Simulation summary

At the r²SCAN+rVV10 level, SrRa5S6 (space group C2/m) shows a sulfur 3p occupation number per atom of 5.5 and a mean energy of the filled sulfur 3p states measured from the valence band edge of -0.70 eV. At the r²SCAN+rVV10 level, In3AsTeSe2 (space group Cm) shows an indium 5s occupation number per atom of 1.1, a mean energy of the filled indium 5s states measured from the valence band edge of -6.04 eV, an indium 5p occupation number per atom of 1.6, an arsenic 4s occupation number per atom of 1.5, a mean energy of the filled arsenic 4s states measured from the valence band edge of -10.69 eV and an arsenic 4p occupation number per atom of 3.8. According to r2SCAN, Ga3RhSc2YGe2 (space group Amm2) has an yttrium 4d occupation number per atom of 2.2, an E_F-referenced center of mass of the occupied Y 4d partial DOS of -3.05 eV, a scandium 3d occupation number per atom of 1.8, an E_F-referenced center of mass of the occupied Sc 3d partial DOS of -2.35 eV, a rhodium 4d occupation number per atom of 8.3 and an E_F-referenced center of mass of the occupied Rh 4d partial DOS of -3.15 eV. According to r2SCAN, HfMg2S4 (space group P4122) has a hafnium 5d occupation number per atom of 2.5, a sulfur 3p occupation number per atom of 5.1 and a mean energy of the filled sulfur 3p states measured from the valence band edge of -1.94 eV. According to r2SCAN, PtZr2Ge (space group P21/m) has a zirconium 4d occupation number per atom of 3.0, an E_F-referenced center of mass of the occupied Zr 4d partial DOS of -2.23 eV, a platinum 5d occupation number per atom of 8.8, an E_F-referenced center of mass of the occupied Pt 5d partial DOS of -4.18 eV, a germanium 4s occupation number per atom of 1.4 and an E_F-referenced center of mass of the occupied Ge 4s partial DOS of -8.98 eV. According to r2SCAN, La2H4Se (space group R-3m) has a lanthanum 5d occupation number per atom of 1.9, a mean energy of the filled lanthanum 5d states measured from the valence band edge of -2.27 eV, a lanthanum 4f occupation number per atom of 0.2, a mean energy of the filled lanthanum 4f states measured from the valence band edge of -1.49 eV, a hydrogen 1s occupation number per atom of 1.1 and a mean energy of the filled hydrogen 1s states measured from the valence band edge of -2.23 eV. At the r²SCAN+U level, CuTb2Ge4O12 (space group P-1) shows a germanium 4p occupation number per atom of 1.0, a mean energy of the filled germanium 4p states measured from the valence band edge of -4.23 eV, an oxygen 2p occupation number per atom of 5.0 and a mean energy of the filled oxygen 2p states measured from the valence band edge of -2.48 eV. According to r2SCAN, Pr2Pd2Pb (space group P4/mbm) has a lead 6p occupation number per atom of 2.8 and an E_F-referenced center of mass of the occupied Pb 6p partial DOS of -2.21 eV. At the r2SCAN level, BaPt4B4 (space group I4/m) shows a barium 5p occupation number per atom of 6.0, an E_F-referenced center of mass of the occupied Ba 5p partial DOS of -13.35 eV, a platinum 5d occupation number per atom of 8.8, an E_F-referenced center of mass of the occupied Pt 5d partial DOS of -4.66 eV, a boron 2p occupation number per atom of 2.5 and an E_F-referenced center of mass of the occupied B 2p partial DOS of -4.98 eV. At the r2SCAN level, LuNiAl4 (space group Cmcm) shows an aluminum 3p occupation number per atom of 2.2 and an E_F-referenced center of mass of the occupied Al 3p partial DOS of -3.72 eV. According to r2SCAN, Zn3Au2La2 (space group C2/m) has a lanthanum 5d occupation number per atom of 2.6, an E_F-referenced center of mass of the occupied La 5d partial DOS of -2.29 eV, a lanthanum 4f occupation number per atom of 0.2, an E_F-referenced center of mass of the occupied La 4f partial DOS of -2.02 eV, a gold 5d occupation number per atom of 9.6 and an E_F-referenced center of mass of the occupied Au 5d partial DOS of -4.95 eV. According to r²SCAN+U, MnLaGeO5 (space group P-1) has a lanthanum 5d occupation number per atom of 1.1, a mean energy of the filled lanthanum 5d states measured from the valence band edge of -3.63 eV, a lanthanum 4f occupation number per atom of 0.2, a mean energy of the filled lanthanum 4f states measured from the valence band edge of -2.62 eV, a manganese 3d occupation number per atom of 4.9 and a mean energy of the filled manganese 3d states measured from the valence band edge of -3.45 eV. According to r2SCAN, LiGdCu2P2 (space group P-3m1) has a gadolinium 5d occupation number per atom of 2.2, a gadolinium 4f occupation number per atom of 7.1, an E_F-referenced center of mass of the occupied Gd 4f partial DOS of -5.50 eV, a copper 3d occupation number per atom of 9.7, an E_F-referenced center of mass of the occupied Cu 3d partial DOS of -3.67 eV and a phosphorus 3p occupation number per atom of 4.2. At the r2SCAN level, Ag4Cu3 (space group I4mm) shows a copper 3d occupation number per atom of 9.8, an E_F-referenced center of mass of the occupied Cu 3d partial DOS of -2.67 eV, a silver 4d occupation number per atom of 9.9 and an E_F-referenced center of mass of the occupied Ag 4d partial DOS of -5.00 eV. At the r2SCAN level, Bi2O9S2 (space group P-1) shows an oxygen 2p occupation number per atom of 4.9 and a mean energy of the filled oxygen 2p states measured from the valence band edge of -2.87 eV. According to r²SCAN+U, CsFe(SO4)2 (space group P-3) has an oxygen 2p occupation number per atom of 4.9 and a mean energy of the filled oxygen 2p states measured from the valence band edge of -2.80 eV.